## a-SiO2 terminated by OSi(CH3)3 (2.1 nm⁻²) and OH (2.1 nm⁻²), surface Si atom (bonded to O and 2 C, and to O of the adsorbate; 1.2 Å below the adsorbate-free surface's top heavy atom) beside reacted CF3COOH (turned into C3H4F3O2 (with CH3 from the slab, on Si)), at a coverage of 0.69/nm²
r2SCAN ΔSCF on r2SCAN+rVV10 geometries results
remark: its lab check passed, but had no case like this; one small patch, and a learned potential made the glass; the surface is metastable, as it has a lower form; other products may be lower
Si 2p3/2 binding energy (referenced to the vacuum level of the adsorbate-free surface, calibrated to one measured line): 106.39 eV
Si 2p3/2 core-level shift with respect to the substrate line: -1.99 eV
initial-state part of BE(Si 2p3/2) − BE(substrate Si 2p3/2): -1.81 eV
relaxation contribution to the Si 2p3/2 chemical shift with respect to the substrate peak: -0.18 eV

## 4H-SiC in P63mc, Tc on Si's site, 4H polytype, charge -1, on the Si site with 4 C at 1.89 to 1.90 Å, atom: Si with 4 C at 1.83 to 1.90 Å, 3.1 Å from the defect
PBEsol ΔSCF on r2SCAN geometries results
remark: such values missed their lab check; the frozen core may make Si's shifts 10 to 20% too large
Si 2p binding energy shift with respect to the corresponding site in the pristine bulk: -0.58 eV
Si 2p XPS chemical shift vs. the mean of all silicon sites in the defect-free crystal: -0.60 eV